When B at the coincidence interface of Ir(111) with N-terminated wurtzite AlN(000-1) (most stable site, one solute atom per 0.77 nm², matched at 4:3 surface cells, rotated by 30°, AlN strained by 1% and 1%) is calculated with r2SCAN (remark: an idealized interface, with no sites tried inside the AlN), the solute-to-nearest-Ir distance for the B solute is 2.04 Å, the Q_Bader(B solute) is 0.56 e and the boron solute atomic volume from Voronoi analysis is 12.3 Å3.